DFT results

Formula & Symmetry & Case & Theory & Remark & Result \\
\hline
V$_2$CO & P6$_3$/mmc & - & MS-PBEl & - & volume per atom 9.2 Å^3/atom \\
La$_3$RhSe$_2$ & I4/mmm & - & HSEsol+SOC & - & electronic density of states near the Fermi level (within about 0.2 eV) 0.551 states/eV per atom \\
AlIn$_5$P$_6$ & P31m & - & PBEsol & - & calculated smallest direct gap 0.993 eV \\
copper germanium telluride & Imm2 & at 2 GPa & HSE06 & - & volume per atom 26.1 Å^3/atom \\
Sr$_2$UZnO$_6$ & Fm$\bar{3}$m & - & EV93 & doubtful & hole conductivity effective mass (directional harmonic mean) 1.344 m_e \\
Si$_3$GeSn$_2$ & P3m1 & ε$_{biax}$ = -3% in the (0001) plane & PET-OMat-S (machine-learned potential) & - & volume per atom 24.8 Å^3/atom \\
uranium diarsenide & P4/nmm & - & HSE06 & - & magnetic moment 0.65 μB per atom \\
Zn$_6$NAsBi$_2$ & Fm$\bar{3}$m & - & r2SCAN & - & electronic density of states near the Fermi level (within about 0.2 eV) 0.340 states/eV per atom \\